At the MACE-MPA-0 (machine-learned potential) level, Pt<sub>3</sub>Cu<sub>16</sub>Au<sub>2</sub>Zn<sub>3</sub> [P1, triclinic] (near configuration) shows a defect–defect interaction energy (negative if attractive) of 0.038 eV.

At the PBEsol level, Mo<sub>5</sub>WAl<sub>8</sub> [Amm2, orthorhombic] (remark: doubtful: the cell and its end members may not have kept one structure) shows a ΔH<sub>mix</sub> relative to W<sub>3</sub>Al<sub>4</sub> (I4/mmm) and Mo<sub>3</sub>Al<sub>4</sub> (I4/mmm) of -2.780 meV per atom.